Simulation summary

[HSE06] RbPbP (P63mc, #186): energy of formation = -0.29 eV per atom
[GGA-PBEsol] MoRh2Al5 (Cm, #8): energy of formation = -0.49 eV per atom
[HSE06] Cu2ZnGeSe4 (Pmn21, #31): energy of formation = -0.50 eV per atom
[PET-MAD-S 1.6 (machine-learned potential)] TaZr4W5 (P4/mmm, #123): energy of formation = 0.22 eV per atom
[MS1] Zn3Hg3Se5Te (C2/m) (remark: doubtful: it includes the strain energy of another functional's geometry): energy of formation = -0.13 eV per atom
[GGA-PBEsol] TaIrCoZn (F-43m, #216): energy of formation = -0.37 eV per atom
[r²SCAN] HfZr2GeO8 (Cmmm, #65): energy of formation = -3.25 eV per atom
[MACE-MPA-0 (machine-learned potential)] ordered In0.8Ga0.2N (R-3m, #166): energy of formation = 0.22 eV per atom